Cs1 F3 Na2 (space group Immm), (010) surface, thickness t = 6.9 Å by SOGGA -> EA 1.10 eV
Al1 P3 Si1 (space group Pnma), (001) surface, thickness t = 12.1 Å by HSE03 -> EA 4.53 eV
Cl2 H3 Rb5 (space group C2/m), (100) surface, thickness t = 6.2 Å by optB88-vdW -> EA 0.73 eV
α-OsP4 (space group P21/c), (010) surface, 4.7 Å film by HISS -> EA 4.87 eV
Ba1 F6 Mo1 (space group R-3m), (11-20) surface, thickness t = 3.7 Å by PBEsol+SOC -> EA 4.64 eV
ordered InP₀.₅Sb₀.₅ (space group C2), (100) surface, thickness t = 17.5 Å by vdW-DF3-opt2 -> EA 4.43 eV
Cs2 I3 K1, (11-20)-oriented slab, film thickness ~10 Å, {110}-oriented with respect to the parent cubic axes, Rb in place of the outermost Cs by SG4 -> EA 1.64 eV
Al3 As2 P1 (space group Cmc2₁), (100) surface, thickness t = 11.9 Å by HSE06 -> EA 3.64 eV
I1 K2 O6 Y1 (space group Fm-3m), (110) surface, thickness t = 8.7 Å by r2SCAN+D3(BJ) -> EA 3.69 eV
Cd1 Pb4 S3 Se2 (space group R3m), (11-20) surface, thickness t = 4.2 Å by PBEsol -> EA 3.18 eV
Pb3 S2 Se2 Sn1 (space group P4/mmm), (110) surface, thickness t = 11.9 Å by LDA -> EA 3.53 eV
Ag1 Ca1 Sb1 (space group Pnma), (010) surface, thickness t = 4.6 Å by LDA -> EA 3.73 eV
AgCd2AlSe4 (space group I-42m), (100) surface, 12.0 Å film by PBEsol -> EA 4.94 eV
MoVPt2Se8 (space group P2), sheet, 1 layer by r2SCAN+rVV10 (remark: doubtful) -> EA 5.13 eV
O2 Sr1 Zn1 (space group Pnma), (100) surface, thickness t = 8.7 Å by HSE06 (remark: doubtful: the cells may differ in a second way, such as a distortion that only some of them made, so their differences needn't come from the stated change) -> EA 3.27 eV
Al1 Ba1 H1 Sn1 (space group P3m1), (11-20) surface, thickness t = 6.9 Å by HSE06 -> EA 3.64 eV